Simulation summary

DFT (PBEsol) gives sodium mercury oxide (Na2HgO2) (space group #139) (remark: doubtful) a shortest O nearest-neighbour distance of 1.989 Å and a d_max from O to its first coordination shell of 1.989 Å.